First-principles data

HSE06 run on MnCu₁₄Sn (space group P4/mmm, no. 123) finished: magnetization M = 0.29 Bohr magnetons per atom